First-principles data

Within r2SCAN meta-GGA, Pd3Pt3Ge8 [P2/m] (remark: doubtful: it includes the strain energy of another functional's geometry) is found to have an energy of mixing from Pt3Ge4 and Pd3Ge4 in the R-3m structure of -3.004 meV/atom.